1. W2Ru3Al3 (P-6m2), cell parameters taken from W2Ru3Ir3: DFT-r2SCAN D(E) averaged from about 0.2 eV below to about 0.2 eV above E_F 0.605 states/eV per atom
2. Hf2NbAl (P4/mmm), cell parameters taken from Hf2ZrAl: HISS D(E) averaged from about 0.2 eV below to about 0.2 eV above E_F 0.519 states/eV per atom, Fermi velocity averaged over the Fermi surface 4.041 10⁵ m/s
3. CrCo2Al (Fm-3m): optB88-vdW D(E) averaged from about 0.2 eV below to about 0.2 eV above E_F 1.024 states/eV per atom, Fermi velocity averaged over the Fermi surface 1.218 10⁵ m/s, spin polarisation of the electronic states near the Fermi level 99.27 %, highest spin magnetic moment among all atomic sites 1.527 μB
4. WMnAl (I4mm), on the lattice of CrMnAl: DFT-HSE06 D(E) averaged from about 0.2 eV below to about 0.2 eV above E_F 0.313 states/eV per atom, Fermi velocity averaged over the Fermi surface 4.568 10⁵ m/s
5. TiTaMg2 (P4/mmm), cell parameters taken from TiTaIn2: DFT-r2SCAN D(E) averaged from about 0.2 eV below to about 0.2 eV above E_F 0.720 states/eV per atom, Fermi velocity averaged over the Fermi surface 3.693 10⁵ m/s, spin polarisation of the electronic states near the Fermi level 0.70 %, highest spin magnetic moment among all atomic sites 1.067 μB
6. BiCuO4 (Cmmm), under biaxial strain of +1% in the (001) plane: LDA (VWN) D(E) averaged from about 0.2 eV below to about 0.2 eV above E_F 0.408 states/eV per atom
7. Y3Pt2Zn (P4/mmm), cell parameters taken from Y3Co2Zn: DFT-r2SCAN D(E) averaged from about 0.2 eV below to about 0.2 eV above E_F 0.595 states/eV per atom
8. ordered Ta0.75Nb0.25 (Cmcm): DFT-PBEsol D(E) averaged from about 0.2 eV below to about 0.2 eV above E_F 1.326 states/eV per atom
9. Zr2Ga (I4/mmm): rSCAN D(E) averaged from about 0.2 eV below to about 0.2 eV above E_F 0.821 states/eV per atom, Fermi velocity averaged over the Fermi surface 3.757 10⁵ m/s
10. ordered W0.75Mo0.25N (P-6m2): DFT-PBEsol D(E) averaged from about 0.2 eV below to about 0.2 eV above E_F 0.487 states/eV per atom, Hill-averaged shear modulus G_H 169.8 GPa, Young's modulus E in the Hill approximation 445.6 GPa, elastic constant C11 671.3 GPa, elastic constant C12 205.0 GPa, elastic constant C13 267.2 GPa
11. A15 Nb3Ir, under biaxial strain of +0.5% in the (001) plane: DFT-PBEsol D(E) averaged from about 0.2 eV below to about 0.2 eV above E_F 0.688 states/eV per atom, strain energy 1.287 meV/atom, average in-plane stress (σ_xx + σ_yy)/2 (tensile > 0) 2.499 GPa
12. heazlewoodite (Ni3S2): DFT (LDA) D(E) averaged from about 0.2 eV below to about 0.2 eV above E_F 0.361 states/eV per atom
13. Ga3PSb2 (P3m1): OFR2 D(E) averaged from about 0.2 eV below to about 0.2 eV above E_F 0.041 states/eV per atom
14. CuMg3Zn2 (Amm2): DFT-HSE06 D(E) averaged from about 0.2 eV below to about 0.2 eV above E_F 0.300 states/eV per atom
15. BaMgAg2 (R-3m): DFT-PBEsol D(E) averaged from about 0.2 eV below to about 0.2 eV above E_F 0.533 states/eV per atom, Fermi velocity averaged over the Fermi surface 5.952 10⁵ m/s, Hill-averaged shear modulus G_H 17.70 GPa, Young's modulus E in the Hill approximation 45.66 GPa, elastic constant C11 75.17 GPa, elastic constant C12 32.23 GPa
16. Ag5Sn (C2), -3% biaxial strain in the (100) plane, other dimensions held: DFT (LDA) D(E) averaged from about 0.2 eV below to about 0.2 eV above E_F 0.267 states/eV per atom, strain energy 30.20 meV/atom, average in-plane stress (σ_xx + σ_yy)/2 (tensile > 0) -10.32 GPa
17. Au3Cu (Pm-3m), +2% biaxial strain in the (110) plane: DFT-r2SCAN (remark: doubtful: the k-mesh, or the interpolation on it, may be too coarse) D(E) averaged from about 0.2 eV below to about 0.2 eV above E_F 0.316 states/eV per atom, Fermi velocity averaged over the Fermi surface 9.149 10⁵ m/s
18. YScCd (I4mm): DFT-HSE06 D(E) averaged from about 0.2 eV below to about 0.2 eV above E_F 0.932 states/eV per atom, Fermi velocity averaged over the Fermi surface 2.490 10⁵ m/s, Hill-averaged shear modulus G_H 36.56 GPa, Young's modulus E in the Hill approximation 90.31 GPa, elastic constant C11 91.26 GPa, elastic constant C12 31.71 GPa
19. Ti4VPd3 (P4/mmm): DFT-HSE06 D(E) averaged from about 0.2 eV below to about 0.2 eV above E_F 0.758 states/eV per atom
20. InTeS (Cmcm), at 4.5 GPa: PBEsol+D3(BJ)+SOC (remark: doubtful: the result may owe much to the strain of another method's geometry) D(E) averaged from about 0.2 eV below to about 0.2 eV above E_F 0.232 states/eV per atom
21. RhNi2Mg3 (P4/mmm): DFT-r2SCAN D(E) averaged from about 0.2 eV below to about 0.2 eV above E_F 0.373 states/eV per atom
22. ScTaIr2 (Pm): WC D(E) averaged from about 0.2 eV below to about 0.2 eV above E_F 0.569 states/eV per atom, Fermi velocity averaged over the Fermi surface 4.607 10⁵ m/s
23. CaPtAl (P4/nmm): r²SCAN+SOC D(E) averaged from about 0.2 eV below to about 0.2 eV above E_F 0.492 states/eV per atom
24. Lu5N4 (R-3m): optB88-vdW D(E) averaged from about 0.2 eV below to about 0.2 eV above E_F 0.296 states/eV per atom
25. LaYPtRh (Amm2): DFT-r2SCAN D(E) averaged from about 0.2 eV below to about 0.2 eV above E_F 0.488 states/eV per atom, Fermi velocity averaged over the Fermi surface 5.217 10⁵ m/s, direction-averaged ω_p 4.188 eV, direction-averaged resistivity scaling figure of merit (ρ_0λ) 16.37 10⁻¹⁶ Ω m²
26. Y3GaSe2 (Immm): DFT-r2SCAN D(E) averaged from about 0.2 eV below to about 0.2 eV above E_F 0.205 states/eV per atom
27. BaGa4Si3 (P4/mmm), on the lattice of BaGa4Al3: DFT-HSE06 D(E) averaged from about 0.2 eV below to about 0.2 eV above E_F 0.283 states/eV per atom
28. TiNbSi3C5 (P3m1): PBEsol+SOC D(E) averaged from about 0.2 eV below to about 0.2 eV above E_F 0.418 states/eV per atom
29. LaIrZn (P-6m2): DFT-PBEsol D(E) averaged from about 0.2 eV below to about 0.2 eV above E_F 0.462 states/eV per atom, Fermi velocity averaged over the Fermi surface 4.219 10⁵ m/s
30. CaMgLaAg (F-43m): r²SCAN+rVV10 D(E) averaged from about 0.2 eV below to about 0.2 eV above E_F 0.760 states/eV per atom, Fermi velocity averaged over the Fermi surface 3.736 10⁵ m/s
31. Ti3MnFe2 (P4/mmm), pressure: 4 GPa: DFT-PBEsol D(E) averaged from about 0.2 eV below to about 0.2 eV above E_F 0.609 states/eV per atom, spin polarisation of the electronic states near the Fermi level -24.88 %, highest spin magnetic moment among all atomic sites 0.358 μB
32. Nb5Ga (Cmmm): WC D(E) averaged from about 0.2 eV below to about 0.2 eV above E_F 0.890 states/eV per atom